When gaseous RuH2 (name: ruthenium dihydride) is calculated with ωB97M-V//ωB97X-D3(BJ) (remark: the singlet is spin-contaminated, so the true gap is probably about twice this), the singlet–triplet splitting ΔE$_{ST}$ (singlet minus triplet, no ZPE) is 0.32 eV. When gaseous WH2F2 (name: difluorodihydridotungsten) is calculated with ωB97M-V//ωB97X-D3(BJ) (remark: the singlet is spin-contaminated, so the true gap may differ much; a ground state's spin is unsure), the singlet–triplet splitting ΔE$_{ST}$ (singlet minus triplet, no ZPE) is 0.00 eV. We ran ωB97M-V//ωB97X-D3(BJ) on gaseous RuMe(CO)⁺ (triplet, cation of: carbonyl(methyl)ruthenium) (remark: the singlet is spin-contaminated, so the true gap is probably about twice this) and found that its singlet–triplet splitting ΔE$_{ST}$ (singlet minus triplet, no ZPE) is 0.34 eV. When gaseous Ni(EtCp)(OH) (name: (ethylcyclopentadienyl)(hydroxo)nickel) is calculated with ωB97M-V//ωB97X-D3(BJ) (remark: the singlet is spin-contaminated, so the true gap is probably about twice this), the singlet–triplet splitting ΔE$_{ST}$ (singlet minus triplet, no ZPE) is 0.51 eV. We ran r2SCAN-D4//ωB97X-D3(BJ) on gaseous Si(NHtBu)⁻ (triplet, anion of: (tert-butylamido)silicon) (remark: the singlet is spin-contaminated, so the true gap may differ much; a ground state's spin is unsure; the ion is at best metastable) and found that its singlet–triplet splitting ΔE$_{ST}$ (singlet minus triplet, no ZPE) is 0.09 eV. We ran PBE0-D3(BJ)//ωB97X-D3(BJ) on gaseous TiCl2I⁻ (triplet, anion of: dichloroiodotitanium) (remark: the singlet is spin-contaminated, so the true gap is probably about twice this) and found that its singlet–triplet splitting ΔE$_{ST}$ (singlet minus triplet, no ZPE) is 0.32 eV. We ran ωB97M-V//ωB97X-D3(BJ) on gaseous FeI(CO)3⁻ (triplet, anion of: tricarbonyliodoiron) (remark: the singlet is spin-contaminated, so the true gap is probably about twice this; a ground state's spin is unsure) and found that its singlet–triplet splitting ΔE$_{ST}$ (singlet minus triplet, no ZPE) is 0.52 eV. We ran PBE0-D3(BJ)//ωB97X-D3(BJ) on gaseous MoCl3Br2⁻ (triplet, anion of: dibromotrichloromolybdenum) (remark: the singlet is spin-contaminated, so the true gap is probably about twice this) and found that its singlet–triplet splitting ΔE$_{ST}$ (singlet minus triplet, no ZPE) is 0.47 eV. When gaseous Ta(NEtMe)2⁺ (triplet, rearranged, cation of: bis(ethylmethylamido)tantalum) is calculated with PBE0-D3(BJ)//ωB97X-D3(BJ) (remark: the singlet is spin-contaminated, so the true gap may differ much; a ground state's spin is unsure), the singlet–triplet splitting ΔE$_{ST}$ (singlet minus triplet, no ZPE) is 0.10 eV. When gaseous AlS⁺ (triplet, cation of: aluminium monosulfide) is calculated with B2GP-PLYP-D3(BJ)//ωB97X-D3(BJ) (remark: the singlet is spin-contaminated, so the true gap is probably about twice this), the singlet–triplet splitting ΔE$_{ST}$ (singlet minus triplet, no ZPE) is 0.13 eV. When gaseous NiCpF (name: (cyclopentadienyl)fluoronickel) is calculated with r2SCAN-D4//ωB97X-D3(BJ) (remark: the singlet is spin-contaminated, so the true gap is probably about twice this), the singlet–triplet splitting ΔE$_{ST}$ (singlet minus triplet, no ZPE) is 0.42 eV. We ran PBE0-D3(BJ)//ωB97X-D3(BJ) on gaseous Sn(iPr)⁻ (triplet, anion of: isopropyltin) (remark: the singlet is spin-contaminated, so the true gap is probably about twice this) and found that its singlet–triplet splitting ΔE$_{ST}$ (singlet minus triplet, no ZPE) is 0.22 eV. When gaseous Zn(NiPr2)⁺ (triplet, cation of: (diisopropylamido)zinc) is calculated with PBE0-D3(BJ)//ωB97X-D3(BJ) (remark: the singlet is spin-contaminated, so the true gap may differ much; a ground state's spin is unsure; the ion is at best metastable), the singlet–triplet splitting ΔE$_{ST}$ (singlet minus triplet, no ZPE) is 0.09 eV. When gaseous MoCp(OMe)2⁻ (triplet, anion of: (cyclopentadienyl)dimethoxomolybdenum) is calculated with r2SCAN-D4//ωB97X-D3(BJ), the singlet–triplet splitting ΔE$_{ST}$ (singlet minus triplet, no ZPE) is 0.20 eV. We ran PBE0-D3(BJ)//ωB97X-D3(BJ) on gaseous MoCl4(PMe3)2 (name: tetrachlorobis(trimethylphosphine)molybdenum) (remark: the singlet is spin-contaminated, so the true gap is probably about twice this) and found that its singlet–triplet splitting ΔE$_{ST}$ (singlet minus triplet, no ZPE) is 0.41 eV. We ran ωB97M-V//ωB97X-D3(BJ) on gaseous RuCl2(NH2)⁻ (triplet, anion of: amidodichlororuthenium) (remark: the singlet is spin-contaminated, so the true gap is probably about twice this) and found that its singlet–triplet splitting ΔE$_{ST}$ (singlet minus triplet, no ZPE) is 0.35 eV. We ran r2SCAN-D4//ωB97X-D3(BJ) on gaseous PdCl2 (name: palladium dichloride) (remark: the singlet is spin-contaminated, so the true gap is probably about twice this) and found that its singlet–triplet splitting ΔE$_{ST}$ (singlet minus triplet, no ZPE) is 0.10 eV. We ran B2GP-PLYP-D3(BJ)//ωB97X-D3(BJ) on gaseous Rh(C5Me5) (name: (pentamethylcyclopentadienyl)rhodium) (remark: the singlet is spin-contaminated, so the true gap is probably about twice this) and found that its singlet–triplet splitting ΔE$_{ST}$ (singlet minus triplet, no ZPE) is 0.22 eV. We ran r2SCAN-D4//ωB97X-D3(BJ) on gaseous TiCl⁺ (triplet, cation of: titanium monochloride) (remark: the singlet is spin-contaminated, so the true gap is probably about twice this) and found that its singlet–triplet splitting ΔE$_{ST}$ (singlet minus triplet, no ZPE) is 0.43 eV. When gaseous Nb(NtBu)(NEt2) (name: (tert-butylimido)(diethylamido)niobium) is calculated with ωB97M-V//ωB97X-D3(BJ) (remark: the singlet is spin-contaminated, so the true gap may differ much; a ground state's spin is unsure), the singlet–triplet splitting ΔE$_{ST}$ (singlet minus triplet, no ZPE) is 0.06 eV. We ran ωB97M-V//ωB97X-D3(BJ) on gaseous Ti(NMe2)⁻ (triplet, anion of: (dimethylamido)titanium) (remark: the singlet is spin-contaminated, so the true gap is probably about twice this) and found that its singlet–triplet splitting ΔE$_{ST}$ (singlet minus triplet, no ZPE) is 0.40 eV. When gaseous Ga(PH3)⁻ (triplet, anion of: (phosphine)gallium) is calculated with PBE0-D3(BJ)//ωB97X-D3(BJ) (remark: the singlet is spin-contaminated, so the true gap is probably about twice this), the singlet–triplet splitting ΔE$_{ST}$ (singlet minus triplet, no ZPE) is 0.15 eV. When gaseous Ir(OMe)2⁻ (triplet, anion of: dimethoxoiridium) is calculated with ωB97M-V//ωB97X-D3(BJ) (remark: the singlet is spin-contaminated, so the true gap is probably about twice this), the singlet–triplet splitting ΔE$_{ST}$ (singlet minus triplet, no ZPE) is 0.23 eV. When gaseous Mo(NtBu)Me⁻ (triplet, anion of: (tert-butylimido)(methyl)molybdenum) is calculated with r2SCAN-D4//ωB97X-D3(BJ) (remark: the singlet is spin-contaminated, so the true gap is probably about twice this), the singlet–triplet splitting ΔE$_{ST}$ (singlet minus triplet, no ZPE) is 0.11 eV. When gaseous NiCl2(NMe3) (name: dichloro(trimethylamine)nickel) is calculated with B2GP-PLYP-D3(BJ)//ωB97X-D3(BJ) (remark: the singlet is spin-contaminated, so the true gap is probably about twice this), the singlet–triplet splitting ΔE$_{ST}$ (singlet minus triplet, no ZPE) is 0.61 eV. We ran r2SCAN-D4//ωB97X-D3(BJ) on gaseous Ir(MeCp) (name: (methylcyclopentadienyl)iridium) (remark: the singlet is spin-contaminated, so the true gap is probably about twice this) and found that its singlet–triplet splitting ΔE$_{ST}$ (singlet minus triplet, no ZPE) is 0.25 eV. We ran ωB97M-V//ωB97X-D3(BJ) on gaseous RhOBr2⁺ (triplet, cation of: dibromooxorhodium) (remark: the singlet is spin-contaminated, so the true gap is probably about twice this) and found that its singlet–triplet splitting ΔE$_{ST}$ (singlet minus triplet, no ZPE) is 0.13 eV. We ran PBE0-D3(BJ)//ωB97X-D3(BJ) on gaseous Co(allyl) (name: (allyl)cobalt) (remark: the singlet is spin-contaminated, so the true gap is probably about twice this) and found that its singlet–triplet splitting ΔE$_{ST}$ (singlet minus triplet, no ZPE) is 0.51 eV. When gaseous Ta(OEt)2⁻ (triplet, anion of: diethoxotantalum) is calculated with r2SCAN-D4//ωB97X-D3(BJ) (remark: the singlet is spin-contaminated, so the true gap is probably about twice this; a ground state's spin is unsure), the singlet–triplet splitting ΔE$_{ST}$ (singlet minus triplet, no ZPE) is -0.07 eV. When gaseous MoCl3(NEt2) (name: trichloro(diethylamido)molybdenum) is calculated with ωB97M-V//ωB97X-D3(BJ) (remark: the singlet is spin-contaminated, so the true gap is probably about twice this), the singlet–triplet splitting ΔE$_{ST}$ (singlet minus triplet, no ZPE) is 0.29 eV. We ran PBE0-D3(BJ)//ωB97X-D3(BJ) on gaseous MoMe(CO)2⁺ (triplet, cation of: dicarbonyl(methyl)molybdenum) (remark: the singlet is spin-contaminated, so the true gap is probably about twice this) and found that its singlet–triplet splitting ΔE$_{ST}$ (singlet minus triplet, no ZPE) is 0.30 eV. We ran B2GP-PLYP-D3(BJ)//ωB97X-D3(BJ) on gaseous MoCl4(NCMe)2 (name: bis(acetonitrile)tetrachloromolybdenum) (remark: the singlet is spin-contaminated, so the true gap is probably about twice this) and found that its singlet–triplet splitting ΔE$_{ST}$ (singlet minus triplet, no ZPE) is 0.32 eV.